{"compound": "Bi2InO6", "space_group": "#150", "system": "(01-11) face", "method": "r²SCAN+rVV10", "surface energy per unit area [J/m²]": 0.93}
{"compound": "HfRhSn", "space_group": "#189", "system": "(10-11) face", "method": "r2SCAN", "surface energy per unit area [J/m²]": 1.48}
{"compound": "HfTi4N6", "space_group": "#63", "system": "(025) face", "method": "r2SCAN", "surface energy per unit area [J/m²]": 2.08}
{"compound": "LaB5C", "space_group": "P4mm", "system": "(101) surface", "method": "r2SCAN", "surface energy per unit area [J/m²]": 1.13}
{"compound": "AuHf7O16", "space_group": "P1", "system": "(010) surface", "method": "r2SCAN", "remark": "may be polar", "surface energy per unit area [J/m²]": 1.18}
{"compound": "Sr2MgWO6", "space_group": "P21/c", "system": "(010) surface", "method": "r2SCAN", "remark": "may be polar", "surface energy per unit area [J/m²]": 2.33}
{"compound": "Y3Ni", "space_group": "Pnma", "system": "(010) surface", "method": "r2SCAN", "surface energy per unit area [J/m²]": 1.08}
{"compound": "Zr6Ir7Ga16", "space_group": "#225", "system": "(331) face", "method": "r2SCAN", "surface energy per unit area [J/m²]": 1.54}
{"compound": "W2Mn3Si", "space_group": "#194", "system": "(10-12) face", "method": "r2SCAN", "surface energy per unit area [J/m²]": 2.83}
{"compound": "stannite-type Cu2FeGeSe4", "system": "(001) face", "method": "r2SCAN", "surface energy per unit area [J/m²]": 0.38}
{"compound": "BaTaS3", "space_group": "#194", "system": "(21-30) face", "method": "r²SCAN+rVV10", "surface energy per unit area [J/m²]": 0.50}
{"compound": "BaGe6", "space_group": "Cmcm", "system": "(112) surface", "method": "r2SCAN", "remark": "perhaps lowered by a distortion", "surface energy per unit area [J/m²]": 0.51}
{"compound": "V2GaN MAX phase", "system": "(10-12) face", "method": "r2SCAN", "surface energy per unit area [J/m²]": 2.02}
{"compound": "YHf2B6", "space_group": "P6/mmm", "system": "(11-26) surface", "method": "r2SCAN", "surface energy per unit area [J/m²]": 2.87}
{"compound": "Fe2Co5Ge", "space_group": "#55", "system": "(031) face", "method": "r2SCAN", "surface energy per unit area [J/m²]": 2.18}
{"compound": "Pd5Si2", "space_group": "#15", "system": "(11-2) face", "method": "r2SCAN", "surface energy per unit area [J/m²]": 1.40}
{"compound": "BaRhZn3", "space_group": "#74", "system": "(010) face", "method": "r²SCAN+rVV10", "surface energy per unit area [J/m²]": 1.09}
{"compound": "PtBe8Ge7As16", "space_group": "#82", "system": "(001) face", "method": "r2SCAN", "surface energy per unit area [J/m²]": 1.08}
{"compound": "BiIn2Te3", "space_group": "#71", "system": "(010) face", "method": "r²SCAN+rVV10", "surface energy per unit area [J/m²]": 0.35}
{"compound": "ordered Zr0.25Ti0.75", "space_group": "#194", "system": "(10-11) face", "method": "r2SCAN", "surface energy per unit area [J/m²]": 2.07}
{"compound": "V3CrC", "space_group": "#12", "system": "(10-1) face, spin-restricted", "method": "r2SCAN", "surface energy per unit area [J/m²]": 2.78}
{"compound": "ScHf3Zr2", "space_group": "P-62m", "system": "(30-31) surface", "method": "r2SCAN", "surface energy per unit area [J/m²]": 1.93}
{"compound": "CaLa2Te4", "space_group": "P2/m", "system": "(001) surface", "method": "r²SCAN+rVV10", "surface energy per unit area [J/m²]": 0.48}
{"compound": "Ag2HgSiTe2Se2", "space_group": "#5", "system": "(20-1) face", "method": "r²SCAN+rVV10", "remark": "perhaps lowered by a distortion", "surface energy per unit area [J/m²]": 0.39}